First-principles data

Compound  Symmetry  System  Functional  Volume [Å³/atom]
TiSiC2  R3m  -1% biaxial strain in the (0001) plane  SCAN+rVV10  11.5